Computed values

At the harmonic transition-state theory on r²SCAN+rVV10//rev-vdW-DF2 level, *CH2C → *CHC + *H over Mo(110) (remark: the same calculation in rev-vdW-DF2 missed its lab check on barriers; the saddle is mainly another motion than the bond's breaking) shows a log10 k_fwd (s⁻¹) at 200 °C of 11.9, a log10 k_fwd (s⁻¹) at 300 °C of 12.0, a log10 k_fwd (s⁻¹) at 400 °C of 12.1 and a log₁₀(k_−1/s⁻¹), reverse step, per site with θ = 1 for each reacting adsorbate, T = 300 °C of 2.5.

According to rev-vdW-DF2, TiI3 adsorbed on Si-terminated TiSi(210) (axes b < c < a) has a ΔZPE of adsorption of 0.02 eV, an adsorbate net charge from Bader charge analysis of -0.28 e, a ΔΦ upon adsorption (1 adsorbate per 0.97 nm²) of -0.08 eV and a highest unscaled harmonic adsorbate frequency ω_max of 259 cm⁻¹.

At the transition-state theory on r²SCAN+rVV10 level, the reaction Si-OH + HCl → Si-Cl + H2O of one molecule with one Si-OH bond in amorphous SiO2 with one OH group to six Si (modelled as Si36O75H6) (at one 1.62 Å bond picked as typical, with the attacked Si bonded to 4 O, and the leaving O to 1 H and 1 Si at an angle of 115° to the bond) (remark: not checked against measurements; the glass is a bond-switching model; rough, as the saddle's unstable mode wasn't resolved; leaves out any barrier to the bond's final parting; no tunnelling or back reaction) shows a log10(A/s⁻¹) at 900 °C (ZPE term included in A) of 11.6.

According to LAK, Li2AgSn intermetallic (F-43m, cubic) (r2SCAN structure) has a Fermi velocity averaged over the Fermi surface of 11.0 ×10⁵ m/s.

At the LDA on rescaled PBEsol geometries level, the (557) surface plane of Cu (copper) (Fm-3m, cubic) (unreconstructed, vicinal to (111)) (remark: not checked against measurements) shows an electron work function of 5.04 eV. Measurements on Cu (Fm-3m) find a work function of 4.6 eV (typical value).

At the transition-state theory on r²SCAN+rVV10 level, H2O adsorbed on a full inhibitor layer of bis(dimethylamino)dimethylsilane (bound by SiMe2(NMe2)2 + H* → SiC4H12N* + C2H7N; 2.0 per nm²) on amorphous TiO2 surface bearing 4.1 OH groups per nm² (1.46 nm² cell, gas at 10 Pa) (remark: this method missed its lab check on layers' densities and losses; one patch of a glass that a learned potential made) shows a log10 of the equilibrium fractional coverage by the intact molecule at 250 °C, ignoring reactions of -5.3.

At the DD-r²SCAN level, Mg on Al's site in α-Al2O3 (R-3c) (in its lowest form at each charge) (remark: not checked against measurements) shows a defect relaxation volume in charge state +1 at EF = E_VBM of 7.3 Å³ and a relaxation volume for q = +1, EF at the CBM of 15.4 Å³.

At the DFT (r2SCAN) level, H in an interstitial position next to H in an interstitial position (H_i–H_i) in beta-gallium oxide (in its lowest form at each charge) (remark: the pair may not be bound; not checked against measurements) shows a defect relaxation volume in charge state +2 at EF = E_VBM of 5.7 Å³, a relaxation volume for q = +2, EF at the CBM of 20.2 Å³, a sensitivity of the defect formation energy to biaxial tensile strain in the (001) plane, charge state +2, electron chemical potential at the VBM of -65 meV/% and a slope of defect formation energy vs. tensile strain, uniaxial stress along [100], charge +2, Fermi level at the valence band edge of -25 meV/%.

According to r²SCAN+rVV10//rev-vdW-DF2, CH3CHCH* + O* → CH3CHC* + OH* on Co(0001) (remark: not checked against measurements) has a reaction energy relative to isolated adsorbed species, without coadsorbate interactions of -0.07 eV.

At the HSE06 on r²SCAN+rVV10 geometries level, the 180° polarization domain wall with (110) as its wall plane in ferroelectric tetragonal PbTiO3 (remark: not checked against measurements; may not be converged with the cell's length) shows an energy barrier for domain-wall motion by one step, per unit area of 140.1 mJ/m².

At the r²SCAN-D4//ωB97X-D3(BJ) level, the gas-phase dissociative electron attachment e⁻ + SnCl2(NHMe2) → SnCl2⁻ + HNMe2 (remark: not checked against measurements) shows a thermochemical threshold at 0 K of -0.48 eV.

According to r²SCAN+rVV10, HF on GaN(10-10) where each outermost Ga holds one OH and each outermost N holds one H (coverage 1.01 per nm², intact) has a closest H···O hydrogen-bonding contact, adsorbate F-H as donor of 1.31 Å and a largest change in F–H bond distance upon adsorption of 0.127 Å.

According to DFT-PBEsol, the band of the Si-Si stretch of SiH3 bonded to Si (mixed with the motion of the slab's own bonds; one mode per cell) at the reacting site after the step SiH4(g) → SiH3* + H* (at two neighbouring top atoms (bare Si and bare Si)) on otherwise H-covered Si(111) (1.2 nm² cell) (remark: not checked against measurements; the product may have lower forms) has an IR intensity per cell with the field normal to the surface of 0.2 km/mol.

According to DD-RSH-CAM, Fe on Hf's site in 1T-HfS2 (P-3m1) (remark: this charge state isn't settled) has a dNN(Fe–S) at q = +1 of 2.43 Å, an off-center displacement of Fe (charge state +1) of 0.01 Å, a dNN(Fe–S) at q = 0 of 2.48 Å, an off-center displacement of Fe (charge state 0) of 0.01 Å, a dNN(Fe–S) at q = -1 of 2.49 Å and an off-center displacement of Fe (charge state -1) of 0.00 Å.

At the HSE06 on r²SCAN geometries level, the intrinsic-type stacking fault on the (111) plane of C (carbon) (Fd-3m, cubic) (under 2% compressive biaxial strain in the plane, repeated every 47 Å) (remark: not checked against measurements; a shift away from the gap comes only from the repetition) shows a calculated band-gap shrinkage of 0.006 eV, a VBM shift relative to the perfect crystal of 0.046 eV and an E_CBM − E_CBM(perfect crystal) of 0.039 eV.

According to r²SCAN+rVV10, a rutile cell of 8 TiO2 formula units in which 1 Dy and 1 Ta occupy Ti sites (lowest arrangement found, stress-free, space group Cm) (remark: not checked against measurements; 4f levels left out) has a calculated bandgap of 2.42 eV.

At the DFT (LDA) level, polar orthorhombic (Pca21) Hf0.5Zr0.5O2 with Lu on 6.25% of the cation sites and compensating vacancies on 1.56% of the O sites ((001) film at 0% biaxial strain, one quasi-random Hf15Zr15Lu2O63 cell, single domain, axis 1 the long one and 3 along the polarization as counted from fluorite) (remark: not checked against measurements) shows an elastic constant C11 of 399 GPa, an elastic constant C22 of 393 GPa, an elastic constant C33 of 385 GPa, an elastic constant C23 of 136 GPa, an elastic constant C13 of 134 GPa and an elastic constant C12 of 167 GPa.

According to rev-vdW-DF2//r²SCAN+rVV10, the reaction HCl(g) → HCl(surface, split or whole) on rearranged model of OH-containing a-InGaZnO4 with HCl adsorbed at an areal density of 0.9 nm⁻² (1.16 nm² cell) (remark: not checked against measurements; a rebuilt layer, which a real surface needn't reach; one patch of a glass that a learned potential made) has a ΔEr averaged over coverage from 0 to this value of -1.92 eV.

According to ωB97M-V//r²SCAN+rVV10, the reaction Hf(NMe2)4 → HfC8H24N4(H)* (in which the surface's O-H bond parts, with what it took from the surface in brackets; Hf(NMe2)4 = tetrakis(dimethylamido)hafnium) at a full inhibitor layer of (dimethylamino)trimethylsilane (bound by SiMe3(NMe2) + H* → SiC3H9* + C2H7N; 2.5 per nm²), less one molecule per cell, on amorphous HfO2 surface bearing 6.7 OH groups per nm² (1.19 nm² cell) (remark: not checked against measurements; one patch of a glass that a learned potential made) has an adsorbed-product state energy with respect to the isolated reactants of -1.60 eV.

At the PBE0-D3(BJ)/SMD//B3LYP-D4 level, In–P bond cleavage in In(OH)2(H2O)-PH2 (a cluster model of InP) by HF in aqueous solution (no further explicit waters, etchant at 1 mol/L, a path on which the metal first binds the new group) (remark: this method missed its lab check; includes the metal's uptake of water; the metal may hold too few waters) shows a G(product complex) − G(separated reactants) at 25 °C of 10.5 kJ/mol.

At the HSE06 on r²SCAN geometries level, an O atom (bonded to 2 In and 1 Zn; to 3 In and 1 Zn without the defect; 2.95 Å from the defect) at an O vacancy (charge +2; the missing O was bonded to 1 In and 2 Zn; nearest metals Zn at 2.2 Å, Zn at 2.3 Å, In at 2.4 Å, Zn at 3.1 Å and In at 3.1 Å) in amorphous In-Ga-Zn oxide (In:Ga:Zn = 2:1:3) (remark: such values missed their lab check; a learned potential made the glass) shows a ¹⁷O quadrupolar coupling constant C_Q of 5.83 MHz.

At the ωB97M-V/SMD//B3LYP-D4 with 12 explicit outer waters level, aqueous [Fe(C2H6O2)(H2O)4]³⁺ (octahedral, sextet, ligand bound by 2 alcohol OH, protonated at coordinated alcohol O ×2; ligand, in any protonation state: ethylene glycol) shows a net intrinsic atomic orbital charge of the outer-sphere water molecules of 1.00 e.

According to r²SCAN+rVV10, α-cristobalite SiO2(101) with 4.9 ≡Si-OH per nm² (one OH per surface Si bearing it) (1.63 nm² cell) has a VBM position of the slab on the absolute vacuum scale of -8.30 eV and a conduction band minimum of the slab relative to vacuum of -1.58 eV.

At the ωB97M-V without VV10//ωB97X-D3(BJ) level, gaseous GeCl2(thf) (name: dichloro(tetrahydrofuran)germanium) shows a permanent dipole moment of 5.56 D.

At the hybrid DFT (HSE06) level, a Pt dopant on a Ga site (PtGa) in cubic gallium arsenide (net spin 0 μB at charge -1 and 1 μB at charge -2) (remark: the spin is unsure; a lower electronic state was found; such values missed their lab check) shows a Franck–Condon relaxation energy in charge state -1 after a vertical transition from charge state -2 of 0.25 eV, a Huang–Rhys factor in charge state -1, starting from the geometry of charge state -2 of 24, an effective vibrational energy ħΩ of the charge -1 state along the -1/-2 configuration coordinate of 10 meV, a Franck–Condon relaxation energy in charge state -2 after a vertical transition from charge state -1 of 0.18 eV, a Huang–Rhys factor in charge state -2, starting from the geometry of charge state -1 of 22 and an effective vibrational energy ħΩ of the charge -2 state along the -1/-2 configuration coordinate of 7 meV.

According to rev-vdW-DF2 on r²SCAN+rVV10 geometries, the reaction Si-O + NH3 → Si-NH2 + H-O of one molecule with one Si-O bond in non-crystalline SiOCN with 11 atom % H (represented by Si40O40N18C10H14) (at one 1.62 Å bond picked as typical, with the attacked Si bonded to 3 O and 1 N, and the leaving O to 2 Si at an angle of 120° to the bond) (remark: the same calculation in r2SCAN+rVV10 missed its lab check on reaction energies; the glass is a bond-switching model; the attacked bond doesn't fully break) has a reaction energy ΔE referenced to the isolated molecule and the bare glass, negative if favorable of 1.58 eV.

According to r²SCAN ΔSCF, a F dopant on an O site next to a N dopant on an O site (FO–NO) in ordered Hf0.5Zr0.5O2 (Pc, monoclinic) (polar orthorhombic phase, Hf and Zr in alternate (001) planes, charge 0, on the O site with 2 Zr at 2.04 to 2.16 Å and 1 Hf at 2.13 Å and the O site with 2 Hf at 2.12 to 2.24 Å and 2 Zr at 2.15 to 2.26 Å, atom: N with 2 Zr at 2.10 to 2.20 Å, 2 Hf at 2.12 to 2.17 Å, 1 F at 2.53 Å and 4 O at 2.60 to 2.72 Å, part of the defect) (remark: such values missed their lab check) has a N 1s core-level binding energy shift relative to substitutional N on the O site in charge state -1 of 0.25 eV, an initial-state contribution to the N 1s core-level shift relative to substitutional N on the O site in charge state -1 of 0.24 eV and a final-state contribution to the N 1s core-level shift relative to N on the O site in charge state -1 of 0.01 eV.

At the ωB97M-V//ωB97X-D3(BJ) level, gaseous Ge(OH) (name: hydroxogermanium) shows a Ge 4p character of the orbital vacated on vertical ionization of 92 % and a root-mean-square radius of the orbital emptied on vertical ionisation of 1.7 Å.

At the rev-vdW-DF2 level, an adlayer of CHC on Si-terminated IrSi(011) (axes b < a < c) (1.57 nm² cell) (remark: not checked against measurements; the surface itself rearranges; a forced packing, past saturation) shows a mean energy of formation per adsorbate from CH4(g) and H2(g) at 12.7 per nm² of 4.23 eV.

According to LAK, TaSn2 intermetallic (Fddd, orthorhombic) (r2SCAN structure, axes a < b < c) has a ρ₀λ product along a (constant mean free path approximation) of 19.2 ×10⁻¹⁶ Ω m², a ρλ along the b axis at constant λ of 15.3 ×10⁻¹⁶ Ω m², a ρ₀λ product along c (constant mean free path approximation) of 23.8 ×10⁻¹⁶ Ω m² and a ρλ product (constant mean free path, from the direction-averaged conductivity) of 18.8 ×10⁻¹⁶ Ω m².

According to r²SCAN+rVV10, an O atom (bonded to C, and to Ti of the surface) of intact adsorbed benzaldehyde on TiN(111) covered by 2/3 ML O + 1/3 ML OH, both on the N sites that continue the bulk lattice (coverage 1.08 per nm²) (remark: an idealized termination; a bond of the surface opens) has an O-C bond distance of 1.38 Å, a distance from adsorbate O to the bonded surface Ti atom of 1.87 Å and a perpendicular height above the outermost heavy atom of the adsorbate-free substrate of 2.4 Å.

According to r²SCAN+rVV10, the band of the umbrella of CH3 bonded to C (one mode per cell) at the reacting site after the step EtSH → SEt* + H* (EtSH dissociates at a bond to H) on bare Ru(0001) surface (1.0 nm² cell) (remark: not checked against measurements; the product may have lower forms) has an IR intensity per cell with the field normal to the surface of 0.1 km/mol.